First-principles data

1. Mg-In-Ga compound Mg4In3Ga2, (110) surface slab, thickness: approx. 8 Å, indexing: ordered cell, substitution: Cd for outermost In: DFT (r2SCAN) density of states within about 0.2 eV of the Fermi level 0.358 states/eV per atom
2. yttrium zirconium nitride (Y2Zr2N3) [C2/m, no. 12], (0 0 1)-oriented surface, 5.5 Å thick film: DFT-LDA density of states within about 0.2 eV of the Fermi level 1.002 states/eV per atom